First-principles data

inverse Heusler CoFe2Si, biaxially strained by +1.5% in the (001) plane, cell otherwise fixed
functional: SCAN+rVV10
computed band gap Eg: 0.0 eV

tetragonal Ir2VW (P4/mmm)
functional: TM
remark: doubtful: the cell isn't fully relaxed
computed band gap Eg: 0.0 eV

rhombohedral Ga2CaP2O7 (R32), at the lattice parameters of CaGa2As2O7
functional: HSE06
computed band gap Eg: 4.5 eV

NiCu3 (P4/mmm)
functional: HISS
computed band gap Eg: 0.0 eV
experimental value: Cu0.75Ni0.25 (alloy, Fm-3m): band gap 0 eV (metallic, no gap)

rhombohedral dimolybdenum nitride (Mo2N) (R-3m)
functional: LDA
computed band gap Eg: 0.0 eV
experimental value: Mo2N (phase not stated): band gap 0 eV (a metal, no gap)

tetragonal ZnAgAu2 (P4/mmm), at p = 12 GPa
functional: WC
computed band gap Eg: 0.0 eV

trigonal TiWHfN3 (P-3m1)
functional: WC
computed band gap Eg: 0.0 eV

tetragonal In6Ir (P4/mmm), +1.5% (110) biaxial strain
functional: HSE06
computed band gap Eg: 0.0 eV

rhombohedral WTe3Se8 (R-3m), at p = 4 GPa
functional: HISS
computed band gap Eg: 0.0 eV

trigonal Pt4Se3S5 (P3m1)
functional: sX-LDA
remark: doubtful: the gap is so narrow that the bands may be crossed or inverted
computed band gap Eg: 0.1 eV

rhombohedral MgPb3S2Se2 (R-3m)
functional: HISS+SOC
computed band gap Eg: 0.4 eV

tetragonal PbGeP2 (I-42d)
functional: r2SCAN
remark: doubtful: the gap is so narrow that the bands may be crossed or inverted
computed band gap Eg: 0.1 eV